Simulation summary

trigonal ZnB4N4 (space group No. 164)
functional: r²SCAN, from the optical spectrum
plasma energy of the free electrons: 3.06 eV

monoclinic Ga3PTe3 (space group No. 9), temperature: 300
functional: Boltzmann equation in PET-MAD, on a structure that the potential relaxed and DFT didn't
mean lattice thermal conductivity at 300 K by the Boltzmann equation in a learned potential: 5.46 W/(m K)
lattice thermal conductivity in its best direction at 300 K by the Boltzmann equation in a learned potential: 6.25 W/(m K)
lattice thermal conductivity in its worst direction at 300 K by the Boltzmann equation in a learned potential: 3.95 W/(m K)
ratio of the best direction's lattice thermal conductivity to the worst's at 300 K by the Boltzmann equation in a learned potential: 1.58
mean lattice thermal conductivity with one isotope of each element at 300 K by the Boltzmann equation in a learned potential: 5.61 W/(m K)
mean width of the phonons, as a share of their frequency, at 300 K by the Boltzmann equation in a learned potential: 0.78 %

Si3P4 (space group C2/m)
functional: r²SCAN
bulk modulus: 28 GPa

CdAsP (space group I212121), temperature: 600, bands: hse06, carriers: holes, doping: 19
functional: perturbation theory (r²SCAN)
electronic permittivity, as AMSET was given it: 11.1

TmHF2 (space group Pnma)
functional: r²SCAN
remark: 4f moments left out
net moment: 0.00 μB per atom

BeP2 (space group P21/c), carriers: electrons
functional: a thermal average over PBEsol's bands (fitted to HSE06's)
electrons' conductivity mass on HSE06's bands: 0.489 mₑ

tetragonal NiPd4O5 (space group No. 84), temperature: 300
functional: Boltzmann equation in r²SCAN+U
mean width of the phonons, as a share of their frequency, at 300 K by the Boltzmann equation in r2SCAN+U: 0.56 %
share of the lattice thermal conductivity that is tunnelling between modes at 300 K by the Boltzmann equation in r2SCAN+U: 0.67 %

InAl4N5 (space group Cmc21)
functional: r²SCAN+rVV10, at 300 K with vibrations
volume at 300 K with vibrations by r2SCAN: 11.32 Å³ per atom

Zn2InAsSe2 (space group P3m1)
functional: DD-r²SCANH with spin-orbit coupling
calculated band gap: 1.21 eV

monoclinic Rb2CuAl3Te6 (space group No. 15), temperature: 300
functional: r²SCAN
lattice thermal conductivity in its best direction at 300 K by the Boltzmann equation in r2SCAN: 0.58 W/(m K)
mean lattice thermal conductivity with one isotope of each element at 300 K by the Boltzmann equation in r2SCAN: 0.46 W/(m K)
share of the heat-carrying phonons' scattering that is by four-phonon collisions at 300 K by the Boltzmann equation in r2SCAN: 25.6 %
free path beyond which half of the heat is carried at 300 K by the Boltzmann equation in r2SCAN: 4.3 nm
lattice thermal conductivity along a at 300 K by the Boltzmann equation in r2SCAN: 0.58 W/(m K)
lattice thermal conductivity along b at 300 K by the Boltzmann equation in r2SCAN: 0.50 W/(m K)

tetragonal ordered Cs0.5K0.5I (space group No. 129)
functional: r²SCAN+rVV10
shear modulus: 5 GPa
Young's modulus: 14 GPa

Ti2GaN (space group P63/mmc)
functional: r²SCAN
logarithmic mean energy of the phonons that couple in r2SCAN: 28.4 meV
product of λ and the phonons' mean square energy in r2SCAN: 411 meV²

rhombohedral Li6BaBi2Te (space group No. 160), temperature: 300
functional: Boltzmann equation in r²SCAN+rVV10
remark: relaxed again to a volume 10% larger than its try's
mean lattice thermal conductivity at 300 K by the Boltzmann equation in r2SCAN: 1.36 W/(m K)
lattice thermal conductivity in its worst direction at 300 K by the Boltzmann equation in r2SCAN: 1.11 W/(m K)
ratio of the best direction's lattice thermal conductivity to the worst's at 300 K by the Boltzmann equation in r2SCAN: 1.33
mean width of the phonons, as a share of their frequency, at 300 K by the Boltzmann equation in r2SCAN: 6.07 %
share of the lattice thermal conductivity that is tunnelling between modes at 300 K by the Boltzmann equation in r2SCAN: 16.33 %

tetragonal Ra3ThHg4 (space group No. 123)
functional: GGA-PBEsol
energy of formation: -0.38 eV per atom

tetragonal Zn2OSe (space group No. 122)
functional: r²SCAN
energy of formation: -1.14 eV per atom

(114) tetragonal BeSiB2P4 surface (space group No. 82)
functional: r²SCAN
remark: may be polar
surface energy: 1.68 J/m²